First-principles data

rhombohedral CsF4I2Tl (R-3m, rhombohedral) by DFT-r2SCAN => formation energy -1.68 eV/atom
SnIrAs (No. 31) by DFT (LDA) => formation energy -0.33 eV/atom
Tl<sub>3</sub>SCl (No. 12) by vdW-DF3-opt2 => formation energy -0.62 eV/atom
NaMnO4 (I41/a) by DFT-r2SCAN => formation energy -1.47 eV/atom